crystal; space group; system; theory; remark; substitution energy E_sub [eV]
keithconnite (Pd20Te7); -; S_Te (12-fold site), 1 in 14; MACE-MPA-0 (machine-learned potential); -; 1.14
trigonal Ti6Ge2Si; P31m, No. 157; As_Si, 1 in 6; LDA; doubtful: it includes the strain energy of another functional's geometry; -0.80
In3Al5P6As2; Pm; Hf substituting for In (site 2 of 3), 1 in 6; PBEsol; -; 0.36
orthorhombic NiCoGe4; Fmmm, No. 69; Sn_Ge, 1 in 16; LDA; doubtful: it includes the strain energy of another functional's geometry; 0.46
L12 TiIr3; Pm-3m; Cr substituting for Ti, 1 in 8; PBEsol; -; 1.98
monoclinic YKSiS4; P21, No. 4; Zr_Y, 1 in 4; LDA; doubtful: it includes the strain energy of another functional's geometry; 2.18
LaCu3Ge2; P63/mmc; Si substituting for Ge, 1 in 12; r²SCAN; -; -0.02
orthorhombic VTi2O6; C222, No. 21; Pd_V, 1 in 4; HSE06; -; 6.59